First-principles data

At the HSE06 hybrid DFT level, fluorine diffusing interstitially in rhombohedral LiTaO3 (R3c) (-1 charge state) shows a migration barrier (in all three dimensions) of 0.54 eV.

At the RPA+ on HSE06's orbitals level, bromine diffusing interstitially in zinc-blende BAs (+1 charge state) (remark: this method missed its lab check) shows a migration barrier (in all three dimensions) of 1.17 eV.

According to HSE06 on a learned potential's paths, silver diffusing interstitially in chalcopyrite AgGaTe2 (ion charge: 1, path: the easiest) has a migration barrier of 0.17 eV.

According to r2SCAN meta-GGA, diffusion of the Sc(Ga)-V(Ga) complex in gallium arsenide (GaAs) (-3 charge state) (remark: this method missed its lab check) has a migration barrier (in all three dimensions) of 2.04 eV.

At the HSE06 hybrid DFT level, O migration by the interstitial mechanism in AlN (P63mc) (wurtzite, charge 0) shows a migration barrier (in all three dimensions) of 2.10 eV.

According to r2SCAN on a learned potential's paths, Se migration by the vacancy mechanism in Sc2AsSe (P63/mmc) (path: the easiest) has a migration barrier of 2.46 eV.

According to r2SCAN meta-GGA, diffusion of the Ga(Zr)-V(Zr) complex in monoclinic ZrO2 (-5 charge state) (remark: The guest and the vacancy have formal charges of one sign, so they may repel, and be kept together only by the definition; this method missed its lab check) has a migration barrier (along [0 1 0]) of 2.51 eV.

At the HSE06 hybrid DFT level, Sn migration by the vacancy mechanism in SiC (P63mc) (4H, on Si's site, paired with a vacancy of Si, charge -2, unpaired electrons: 2) shows a migration barrier (within the (0 0 1) plane) of 2.95 eV and a top of the highest hop in which the guest moves of 1.86 eV.

According to HSE06 hybrid DFT, gold diffusing interstitially in corundum Al2O3 (R-3c) (+1 charge state) has a migration barrier (in all three dimensions) of 1.37 eV.

At the HSE06 on a learned potential's paths level, magnesium vacancy migration in magnesium phosphide (MgP4) (P2_1/c) (ion charge: 2, path: the easiest) shows a migration barrier of 1.86 eV.

According to RPA+ on HSE06's orbitals, vanadium diffusing interstitially in α-quartz SiO2 (+2 charge state, unpaired electrons: 3) (remark: this method missed its lab check) has a migration barrier (along [0 0 1]) of 0.42 eV.

At the r2SCAN meta-GGA level, Ge migration by the interstitial mechanism in SnO2 (P42/mnm) (rutile, charge +4) shows a migration barrier (along [0 0 1]) of 0.44 eV and a upper bound on the migration barrier (in all three dimensions) of 1.91 eV.

According to RPA+ on HSE06's orbitals, Au migration by the interstitial mechanism in MgO (rock-salt, charge +1) (remark: this method missed its lab check) has a migration barrier (in all three dimensions) of 0.35 eV.

When Ag (Fm-3m) is measured, the activation energy of diffusion is 1.71 eV (for Sn, dilute impurity). According to r2SCAN meta-GGA, Sn migration by the vacancy mechanism in Ag (Fm-3m) (fcc, on Ag's site, paired with a vacancy of Ag) has a migration barrier (in all three dimensions) of 0.66 eV, a top of the highest hop in which the guest moves of 0.49 eV, an activation energy of diffusion of 1.34 eV, a vacancy formation energy of 0.86 eV and a solute-vacancy binding energy (positive if they attract) of 0.18 eV.

At the HSE06 hybrid DFT level, F migration by the interstitial mechanism in GaSb (F-43m) (zinc-blende, charge -1) shows a migration barrier (in all three dimensions) of 0.67 eV.

According to r2SCAN meta-GGA, sulfur diffusing interstitially in rhombohedral YOF (R-3m) (+2 charge state) (remark: In r2SCAN a form with the displaced host atom further from the guest, or the host further rearranged, lies up to 0.6 eV below the lowest compact form; In r2SCAN the search met a form with two or more host atoms on other elements' sites, 2.3 eV under the path's top) has a migration barrier (within the (0 0 1) plane) of 1.60 eV and a upper bound on the migration barrier (in all three dimensions) of 3.21 eV.

At the HSE06 hybrid DFT level, Ge migration by the interstitial mechanism in LaAlO3 (R-3c) (rhombohedral, charge +4) shows a migration barrier (along [1 2 -1]) of 1.51 eV.

According to r2SCAN on a learned potential's paths, oxygen vacancy migration in ordered inverse spinel Mg2TiO4 (ion charge: -2, path: the easiest) has a migration barrier of 0.72 eV.

At the HSE06 hybrid DFT level, In migration by the interstitial mechanism in ZnSe (zinc-blende, charge +1) (remark: this method missed its lab check) shows a migration barrier (in all three dimensions) of 0.34 eV.

At the r2SCAN meta-GGA level, diffusion of the Cl(O)-V(O) complex in hexagonal La2O3 (P-3m1) (+3 charge state) (remark: The guest and the vacancy have formal charges of one sign, so they may repel, and be kept together only by the definition; In r2SCAN a form with the empty site further from the guest, or the host further rearranged, lies up to 0.2 eV below the lowest compact form) shows a migration barrier (within the (0 0 1) plane) of 1.03 eV and a upper bound on the migration barrier (in all three dimensions) of 3.25 eV.

At the HSE06 on a learned potential's paths level, Bi migration by the vacancy mechanism in Bi2OSe2 (P4/nmm) (charge: 3, path: the easiest) shows a migration barrier of 0.74 eV.

According to r2SCAN meta-GGA, Cr migration by the interstitial mechanism in InGaAs2 (ordered zinc-blende, charge +1, unpaired electrons: 5) has a migration barrier (within the (0 0 1) plane) of 0.38 eV.

At the HSE06 hybrid DFT level, bromine diffusing interstitially in orthorhombic YF3 (Pnma) (-1 charge state) shows a migration barrier (within the (1 0 0) plane) of 1.05 eV.

At the HSE06 hybrid DFT level, Co migration by the interstitial mechanism in HfO2 (monoclinic, charge 0, unpaired electrons: 1) (remark: this method missed its lab check) shows a migration barrier (within the (1 0 0) plane) of 2.19 eV.